First-principles data

[PBEsol on r2SCAN+rVV10 geometries] substitutional gadolinium at the Hf site in the 180° polarization domain wall lying on (010) in Pca2_1 HfO2, with the tetragonal pattern reversed and the polar layers in register, which is locally Pbca, charge -1, defect at (0, 0, 0) of the non-polar parent's cell, one defect per 53 Å² of wall, wall moving with oxygen staying in its cation tetrahedron (remark: not checked against measurements; uncorrected for its images' field, which can attract the wall): easier-direction activation barrier for a domain-wall step across the defect = 1.788 eV, barrier to the wall stepping through the defect in the less favorable direction = 1.840 eV, overall energy barrier for the domain wall to pass the defect, easier direction = 2.113 eV, overall energy barrier for the domain wall to pass the defect, harder direction = 2.156 eV
[LDA on r2SCAN+rVV10 geometries] substitutional zirconium at the Hf site in the 180° polarization domain wall lying on (010) in Pca2_1 Hf0.5Zr0.5O2, with the tetragonal pattern kept and the polar layers in register, cations ordered in planes that alternate along c, at +1% biaxial strain across the polar axis, charge 0, defect at (0, 0, 0) of the non-polar parent's cell, one defect per 53 Å² of wall, wall moving with oxygen staying in its cation tetrahedron (remark: not checked against measurements): easier-direction activation barrier for a domain-wall step across the defect = 0.102 eV, barrier to the wall stepping through the defect in the less favorable direction = 0.129 eV, overall energy barrier for the domain wall to pass the defect, easier direction = 0.156 eV, overall energy barrier for the domain wall to pass the defect, harder direction = 0.162 eV, domain-wall motion barrier without the defect, for the same wall area = 0.138 eV
[HSE06 on r2SCAN+rVV10 geometries] V_O at the 180° domain wall parallel to (100) in the polar orthorhombic Pca2₁ phase of HfO2, tetragonal motif maintained across the boundary, polar layers not offset, defect with charge +2 at (0.25, 0.25, 0.25) in the paraelectric parent cell, O site in 4-fold coordination, 51 Å² of boundary per defect, boundary motion via O ions shifting inside their own cation tetrahedra (remark: not checked against measurements; the fixed cell favours places midway through a step; depends on the cell's width; uncorrected for its images' field, which can attract the wall): easier-direction activation barrier for a domain-wall step across the defect = 0.045 eV, barrier to the wall stepping through the defect in the less favorable direction = 0.296 eV, overall energy barrier for the domain wall to pass the defect, easier direction = 0.627 eV, overall energy barrier for the domain wall to pass the defect, harder direction = 0.644 eV
[r2SCAN+rVV10] substitutional silicon at the Zr site in the 180° polarization domain wall lying on (010) in Pca2_1 ZrO2, defect of charge 0 at (0, 0, 0) in paraelectric parent coordinates, one per 54 Å² of Pbca-like wall, tetragonal pattern inverted, polar layers unshifted, oxygen traversing the cation plane as the wall advances (remark: not checked against measurements): easier-direction activation barrier for a domain-wall step across the defect = 0.356 eV, barrier to the wall stepping through the defect in the less favorable direction = 0.725 eV, overall energy barrier for the domain wall to pass the defect, easier direction = 1.085 eV, overall energy barrier for the domain wall to pass the defect, harder direction = 1.097 eV, domain-wall motion barrier without the defect, for the same wall area = 0.656 eV
[PBEsol on r2SCAN+rVV10 geometries] tetragonal PbTiO3 with Hf replacing Ti at the 180° domain wall on (100), epitaxially strained to SrTiO3 (a and b fixed), charge state q = 0, defect at fractional coordinates (0.5, 0.5, 0.5) of the non-polar parent cell, one defect per 65 Å² of wall, planar wall motion (remark: not checked against measurements): easier-direction activation barrier for a domain-wall step across the defect = 0.213 eV, barrier to the wall stepping through the defect in the less favorable direction = 0.214 eV, overall energy barrier for the domain wall to pass the defect, easier direction = 0.388 eV, overall energy barrier for the domain wall to pass the defect, harder direction = 0.388 eV, domain-wall motion barrier without the defect, for the same wall area = 0.317 eV
[r2SCAN+rVV10] Al in place of Hf at the 180° domain wall on (100) in polar orthorhombic (Pca21) Hf0.5Zr0.5O2, with the tetragonal pattern kept and the polar layers in register, cations ordered in planes that alternate along c, charge -1, defect at (0, 0, 0) of the non-polar parent's cell, one defect per 51 Å² of wall, wall moving with oxygen staying in its cation tetrahedron (remark: not checked against measurements; the fixed cell favours places midway through a step; depends on the cell's width; uncorrected for its images' field, which can attract the wall): easier-direction activation barrier for a domain-wall step across the defect = 0.097 eV, barrier to the wall stepping through the defect in the less favorable direction = 0.097 eV, overall energy barrier for the domain wall to pass the defect, easier direction = 0.295 eV, overall energy barrier for the domain wall to pass the defect, harder direction = 0.328 eV
[PBEsol on r2SCAN+rVV10 geometries] a vacancy of N at the 180° domain wall on (21-30) in wurtzite AlN, an IDB* with a kink every 2½ cells, whose step moves those kinks, charge +1, one defect per 82 Å² of wall (remark: not checked against measurements; uncorrected for its images' field, which can attract the wall): easier-direction activation barrier for a domain-wall step across the defect = 0.549 eV, barrier to the wall stepping through the defect in the less favorable direction = 0.550 eV, overall energy barrier for the domain wall to pass the defect, easier direction = 1.150 eV, overall energy barrier for the domain wall to pass the defect, harder direction = 1.176 eV
[HSE06 on r2SCAN+rVV10 geometries] substitutional yttrium at the Hf site in the 180° polarization domain wall lying on (010) in Pca2_1 Hf0.5Zr0.5O2, Pbca-like wall with tetragonal mode reversed and polar layers in registry, layered cation order along c, q = -1, defect at (0, 0, 0) in the nonpolar parent cell, one defect per 53 Å² of wall, wall motion with O passing through the cation plane (remark: not checked against measurements; uncorrected for its images' field, which can attract the wall): easier-direction activation barrier for a domain-wall step across the defect = 0.966 eV, barrier to the wall stepping through the defect in the less favorable direction = 0.992 eV, overall energy barrier for the domain wall to pass the defect, easier direction = 0.966 eV, overall energy barrier for the domain wall to pass the defect, harder direction = 0.992 eV
[LDA on r2SCAN+rVV10 geometries] O_N substitutional defect at the 180° DW on (21-30) in wz-AlN, IDB* with kinks every 2½ cells, wall stepping by motion of these kinks, +4% biaxial strain perpendicular to the polar axis, charge state +1, one defect per 83 Å² of wall area (remark: not checked against measurements; uncorrected for its images' field, which can attract the wall): easier-direction activation barrier for a domain-wall step across the defect = 0.456 eV, barrier to the wall stepping through the defect in the less favorable direction = 0.456 eV, overall energy barrier for the domain wall to pass the defect, easier direction = 0.696 eV, overall energy barrier for the domain wall to pass the defect, harder direction = 0.732 eV
[r2SCAN on r2SCAN+rVV10 geometries] substitutional yttrium at the Zr site in the 180° polarization domain wall lying on (010) in Pca2_1 ZrO2, tetragonal mode in phase across the wall, in-register polar layers, -1 charge state, defect position (0, 0, 0) in nonpolar parent cell units, one defect every 54 Å² of wall, non-crossing wall motion (O within its cation tetrahedron) (remark: not checked against measurements; uncorrected for its images' field, which can attract the wall): easier-direction activation barrier for a domain-wall step across the defect = 0.099 eV, barrier to the wall stepping through the defect in the less favorable direction = 0.217 eV, overall energy barrier for the domain wall to pass the defect, easier direction = 0.217 eV, overall energy barrier for the domain wall to pass the defect, harder direction = 0.275 eV
[LDA on r2SCAN+rVV10 geometries] Al in place of Zr paired with a vacancy of O at the 180° domain wall on (010) in polar orthorhombic (Pca21) ZrO2, with the tetragonal pattern reversed and the polar layers in register, which is locally Pbca, charge +1, defect at (0, 0, 0) and (-0.25, -0.25, 0.25) of the non-polar parent's cell, 3-fold O site, one defect per 54 Å² of wall, wall moving with oxygen crossing the cation plane (remark: not checked against measurements; uncorrected for its images' field, which can attract the wall): easier-direction activation barrier for a domain-wall step across the defect = 0.409 eV, barrier to the wall stepping through the defect in the less favorable direction = 0.425 eV, overall energy barrier for the domain wall to pass the defect, easier direction = 0.934 eV, overall energy barrier for the domain wall to pass the defect, harder direction = 0.969 eV
[LDA on r2SCAN+rVV10 geometries] substitutional nitrogen at the O site in the 180° polarization domain wall lying on (100) in Pca2_1 HfO2, tetragonal motif maintained across the boundary, polar layers not offset, defect with charge -1 at (0.25, 0.25, 0.25) in the paraelectric parent cell, O site in 4-fold coordination, 51 Å² of boundary per defect, boundary motion via O ions shifting inside their own cation tetrahedra (remark: not checked against measurements; the fixed cell favours places midway through a step; depends on the cell's width; uncorrected for its images' field, which can attract the wall): easier-direction activation barrier for a domain-wall step across the defect = 0.364 eV, barrier to the wall stepping through the defect in the less favorable direction = 0.382 eV, overall energy barrier for the domain wall to pass the defect, easier direction = 0.415 eV, overall energy barrier for the domain wall to pass the defect, harder direction = 0.454 eV
[r2SCAN on r2SCAN+rVV10 geometries] t-PbTiO3 with V_Pb at the 180° DW on (100), epitaxially strained to SrTiO3 (a and b fixed), charge state q = -2, defect at fractional coordinates (0, 0, 0) of the non-polar parent cell, one defect per 65 Å² of wall, planar wall motion (remark: not checked against measurements; uncorrected for its images' field, which can attract the wall): easier-direction activation barrier for a domain-wall step across the defect = 0.254 eV, barrier to the wall stepping through the defect in the less favorable direction = 0.381 eV, overall energy barrier for the domain wall to pass the defect, easier direction = 0.525 eV, overall energy barrier for the domain wall to pass the defect, harder direction = 0.526 eV
[PBEsol on r2SCAN+rVV10 geometries] Ti in place of Zr at the 180° domain wall on (010) in polar orthorhombic (Pca21) ZrO2, with the tetragonal pattern reversed and the polar layers in register, which is locally Pbca, charge 0, defect at (0, 0, 0) of the non-polar parent's cell, one defect per 54 Å² of wall, wall moving with oxygen crossing the cation plane (remark: not checked against measurements): easier-direction activation barrier for a domain-wall step across the defect = 0.559 eV, barrier to the wall stepping through the defect in the less favorable direction = 0.572 eV, overall energy barrier for the domain wall to pass the defect, easier direction = 0.702 eV, overall energy barrier for the domain wall to pass the defect, harder direction = 0.702 eV, domain-wall motion barrier without the defect, for the same wall area = 0.650 eV
[r2SCAN on r2SCAN+rVV10 geometries] tetragonal BaTiO3 with Sn replacing Ti at the 180° domain wall on (100), epitaxially strained to SrTiO3 (a and b fixed), charge state q = 0, defect at fractional coordinates (0.5, 0.5, 0.5) of the non-polar parent cell, one defect per 65 Å² of wall, planar wall motion (remark: not checked against measurements; the defect partly reverses its neighbours): easier-direction activation barrier for a domain-wall step across the defect = 0.163 eV, barrier to the wall stepping through the defect in the less favorable direction = 0.163 eV, overall energy barrier for the domain wall to pass the defect, easier direction = 0.345 eV, overall energy barrier for the domain wall to pass the defect, harder direction = 0.345 eV
[LDA on r2SCAN+rVV10 geometries] tetragonal PbTiO3 with W replacing Ti at the 180° domain wall on (100), epitaxially strained to SrTiO3 (a and b fixed), charge state q = +2, defect at fractional coordinates (0.5, 0.5, 0.5) of the non-polar parent cell, one defect per 65 Å² of wall, planar wall motion (remark: not checked against measurements; uncorrected for its images' field, which can attract the wall; may not be converged with the cell's length): easier-direction activation barrier for a domain-wall step across the defect = 0.413 eV, barrier to the wall stepping through the defect in the less favorable direction = 0.414 eV, overall energy barrier for the domain wall to pass the defect, easier direction = 0.421 eV, overall energy barrier for the domain wall to pass the defect, harder direction = 0.422 eV
[r2SCAN+rVV10] tetragonal PbTiO3 with F replacing O at the 180° domain wall on (100), epitaxially strained to SrTiO3 (a and b fixed), charge state q = +1, defect at fractional coordinates (0.5, 0.5, 0) of the non-polar parent cell, one defect per 65 Å² of wall, planar wall motion (remark: not checked against measurements; uncorrected for its images' field, which can attract the wall): easier-direction activation barrier for a domain-wall step across the defect = 0.159 eV, barrier to the wall stepping through the defect in the less favorable direction = 0.160 eV, overall energy barrier for the domain wall to pass the defect, easier direction = 0.477 eV, overall energy barrier for the domain wall to pass the defect, harder direction = 0.478 eV
[LDA on r2SCAN+rVV10 geometries] Lu in place of Ga at the 180° domain wall on (10-10) in wurtzite GaN, the zigzag inversion boundary IDB*, charge 0, one defect per 99 Å² of wall, wall moving held flat (remark: not checked against measurements): easier-direction activation barrier for a domain-wall step across the defect = 3.329 eV, barrier to the wall stepping through the defect in the less favorable direction = 3.485 eV, overall energy barrier for the domain wall to pass the defect, easier direction = 3.565 eV, overall energy barrier for the domain wall to pass the defect, harder direction = 3.583 eV, domain-wall motion barrier without the defect, for the same wall area = 3.459 eV
[r2SCAN+rVV10] Y in place of Hf at the head-to-tail 90° domain wall on (011) in polar orthorhombic (Pca21) HfO2, a twin that exchanges b and c, by the operation (a,c,b), charge -1, defect at (0, 0, 0) of the non-polar parent's cell, one defect per 74 Å² of wall, wall moving with oxygen staying in its cation tetrahedron (remark: not checked against measurements; the periodic cell distorts the wall's potential step; uncorrected for its images' field, which can attract the wall): easier-direction activation barrier for a domain-wall step across the defect = 0.017 eV, barrier to the wall stepping through the defect in the less favorable direction = 0.204 eV, overall energy barrier for the domain wall to pass the defect, easier direction = 0.257 eV, overall energy barrier for the domain wall to pass the defect, harder direction = 0.297 eV
[PBEsol on r2SCAN+rVV10 geometries] Zr in place of Hf at the 180° domain wall on (100) in polar orthorhombic (Pca21) HfO2, with the tetragonal pattern reversed and the polar layers in register, charge 0, defect at (0, 0, 0) of the non-polar parent's cell, one defect per 51 Å² of wall, wall moving with oxygen crossing the cation plane (remark: not checked against measurements): easier-direction activation barrier for a domain-wall step across the defect = 0.092 eV, barrier to the wall stepping through the defect in the less favorable direction = 0.110 eV, overall energy barrier for the domain wall to pass the defect, easier direction = 0.132 eV, overall energy barrier for the domain wall to pass the defect, harder direction = 0.136 eV, domain-wall motion barrier without the defect, for the same wall area = 0.103 eV
[r2SCAN+rVV10] La_Al substitutional defect at the 180° DW on (11-20) in wz-AlN, armchair IDB with a defect of charge 0 per 107 Å² of wall, coherent flat-wall migration (remark: not checked against measurements): easier-direction activation barrier for a domain-wall step across the defect = 1.856 eV, barrier to the wall stepping through the defect in the less favorable direction = 1.856 eV, overall energy barrier for the domain wall to pass the defect, easier direction = 2.259 eV, overall energy barrier for the domain wall to pass the defect, harder direction = 2.259 eV, domain-wall motion barrier without the defect, for the same wall area = 2.042 eV
[r2SCAN+rVV10] substitutional strontium at the Hf site in the 180° polarization domain wall lying on (010) in Pca2_1 HfO2, defect of charge -2 at (0, 0, 0) in paraelectric parent coordinates, one per 106 Å² of Pbca-like wall, tetragonal pattern inverted, polar layers unshifted, oxygen traversing the cation plane as the wall advances (remark: not checked against measurements; uncorrected for its images' field, which can attract the wall): easier-direction activation barrier for a domain-wall step across the defect = 1.562 eV, barrier to the wall stepping through the defect in the less favorable direction = 1.673 eV, overall energy barrier for the domain wall to pass the defect, easier direction = 1.705 eV, overall energy barrier for the domain wall to pass the defect, harder direction = 1.814 eV